Calculated properties

When the reaction Hf(MeCp)2Me2 → C14H19Hf* + H* (by C-H scission; Hf(MeCp)2Me2 = dimethylbis(methylcyclopentadienyl)hafnium) at a full inhibitor layer of acetylacetone (enol) (bound by Hacac → C5H7O2* + ½ H2; 2.7 per nm²), less one molecule per cell, on bare W(110) (1.48 nm² cell) is calculated with r2SCAN+rVV10, the transition-state C–H distance (reacting atoms) is 1.41 Å, the transition-state H–W distance (reacting atoms) is 1.80 Å and the transition-state C–W distance (reacting atoms) is 2.32 Å.
We ran r2SCAN+rVV10 on H2 adsorbed on a full inhibitor layer of butyltrihydroxysilane (bound by Si(nBu)(OH)3 → SiC4H11O3* + H*; 2.8 per nm²) on SiOCH, modeled as methylated amorphous SiO2 with 2.8 Si-CH3 and 1.4 OH per nm² (cell footprint 1.45 nm²) (remark: one patch of a glass that a learned potential made; the slab may have a lower form) and found that its nearest-neighbour distance from the molecule's H to surface O is 2.58 Å and its Bader net charge of the adsorbate is 0.00 e.
When the reaction Ru(acac)3 → C15H20O6Ru* + H* (by C-H scission; Ru(acac)3 = tris(acetylacetonato)ruthenium) at a full inhibitor layer of acetic acid (bound by AcOH → C2H3O2* + ½ H2; 7.6 per nm²) on clean (0001) facet of Ru (cell footprint 1.57 nm²) is calculated with rev-vdW-DF2//r2SCAN+rVV10 (remark: not checked against measurements; a product has no bond to the surface, and might desorb; the inhibitors move aside, over an unknown barrier), the reaction energy before product desorption, relative to the separated reactants is 0.90 eV.
When the reaction HfCl4 → HfCl3* + Cl* at a full inhibitor layer of butanethiol (bound by BuSH → C4H9S* + ½ H2; 5.6 per nm²), less one molecule per cell, on clean (110) facet of Cu (cell footprint 1.08 nm²) is calculated with optB88-vdW//r2SCAN+rVV10 (remark: not checked against measurements; the inhibitors move aside, over an unknown barrier; the top may be a constrained point on the way into the layer), the saddle-point energy relative to the isolated reactants is 0.80 eV and the shift of the transition-state energy by the inhibitor, inhibited less uninhibited surface, each at its best site is 2.01 eV.
We ran transition-state theory on r2SCAN+rVV10 on MoCl5 adsorbed on a full inhibitor layer of benzoic acid (bound by PhCOOH → C7H5O2* + ½ H2; 5.6 per nm²) on bare TiN(100) (1.78 nm² cell, gas at 10 Pa) (remark: not checked against measurements; each molecule is taken to wait as the bound ion; the adsorbed precursor is ionized, so this holds only at about one per cell; with estimated vibrations) and found that its log10(equilibrium coverage) of the molecularly adsorbed species at 400 °C, as a fraction of sites and with reactions neglected is 0.0.
We ran transition-state theory on optB88-vdW//r2SCAN+rVV10 on the reaction HfCl4 → HfCl3* + Cl* at a full inhibitor layer of butanethiol (bound by BuSH → C4H9S* + H*; 3.6 per nm²), less one molecule per cell, on bare CoSi2(111), ending in a Si-Co-Si trilayer (1.10 nm² cell, gas at 10 Pa) (remark: not checked against measurements; from a constrained structure, not a true saddle; the product can fall back, so it assumes a further step that takes 1 s; the top may be a constrained point on the way into the layer; with estimated vibrations) and found that its lg(r_net / s⁻¹) per site, competing pathways excluded, T = 150 °C is -4.5, its lg(r_net / s⁻¹) per site, competing pathways excluded, T = 250 °C is -6.1 and its lg(r_net / s⁻¹) per site, competing pathways excluded, T = 350 °C is -7.2.
We ran r2SCAN+rVV10 on the reaction Si(NCO)4 → Si(NCO)3* + NCO* at a full inhibitor layer of (dimethylamino)trimethylsilane (bound by SiMe3(NMe2) → SiC5H14N* + ½ H2; 2.0 per nm²), less one molecule per cell, on clean (110) facet of Mo (cell footprint 1.54 nm²) (remark: not checked against measurements) and found that its reaction energy before product desorption, relative to the separated reactants is -4.91 eV.
When the reaction [C2H5O]* + MoO2Cl2 → Cl* + [C2H5O]MoO2Cl at a full inhibitor layer of ethanol (bound by EtOH + OH* → C2H5O* + H2O; 3.4 per nm²), less one molecule per cell, on amorphous MoO3 with 4.1 OH/nm² (model of the native oxide on Mo) (lateral cell area 1.46 nm², under 10 Pa of gas) is calculated with transition-state theory on optB88-vdW//r2SCAN+rVV10 (remark: not checked against measurements; from a constrained structure, not a true saddle; in the adsorbed product the ligand only bridges to the surface; one patch of a glass that a learned potential made; the constraint may raise the top; the products lie above the transition state; with estimated vibrations), the lg(r_net / s⁻¹) per site, competing pathways excluded, T = 250 °C is 2.5, the lg(r_net / s⁻¹) per site, competing pathways excluded, T = 400 °C is 1.9 and the lg(r_net / s⁻¹) per site, competing pathways excluded, T = 550 °C is 1.4.